DFT results

crystal & symmetry & system & functional & remark & surface energy [J/m²] \\
\hline
(110) GaVS$_4$ surface & Cmcm & 11.3 Å thin film & GGA-PBEsol & - & 0.82 \\
BaN2 & C2/c & (010) surface, 8.7 Å film & GGA-PBEsol & - & 0.65 \\
Ba-122 (BaFe$_2$As$_2$) & - & (101) surface, 11.4 Å thin film & DFT-LDA & doubtful: it includes the strain energy of another functional's geometry & 1.50 \\
PdNi & R-3m & (10-11) surface, 9.3 Å film & MACE-MPA-0 (machine-learned potential) & - & 1.60 \\
(111) fcc Sc surface & - & 8.1 Å thin film & PET-MAD-S 1.6 (machine-learned potential) & - & 1.39 \\
(110) RuCoSi$_2$ surface & P4/mmm & 6.1 Å thin film & optB88-vdW & doubtful: it includes the strain energy of another functional's geometry & 1.17 \\
(11$\bar{2}$0) α-GeTe surface & R3m & 12.5 Å thin film & GGA-PBEsol & - & 0.34 \\
(110) zinc-blende CdSe surface & - & 13.2 Å thin film & Stillinger-Weber (force field) & - & 0.78 \\
(11$\bar{2}$0) SrZrO$_2$ surface & R3m & 5.4 Å thin film & GGA-PBEsol & - & 0.53 \\
LaIn3 & Pm-3m & (111) surface, 11.1 Å film & vdW-DF-C09 & doubtful: it includes the strain energy of another functional's geometry & 0.98 \\
Zn2SSe & P3m1 & (11-20) surface, 4.0 Å film & PET-OMat-S (machine-learned potential) & - & 0.24 \\
(11$\bar{2}$0) SbAs surface & R3m & 6.1 Å thin film & GGA-PBE & doubtful: it includes the strain energy of another functional's geometry & 0.41 \\
Al2NP & P3m1 & (11-20) surface, 6.9 Å film & GGA-PBE & doubtful: it includes the strain energy of another functional's geometry & 0.35 \\
C54 TiGe2 & Fddd & (100) surface, 3.7 Å film & MACE-MPA-0 (machine-learned potential) & - & 1.36 \\
(010) Zn$_2$SnO$_4$ surface & Pbam & 9.7 Å thin film & rigid-ion Morse (force field) & - & 0.93 \\
(001) ordered W$_{0.6}$Mo$_{0.4}$ surface & C2/m & 5.0 Å thin film & EAM (force field) & - & 2.56 \\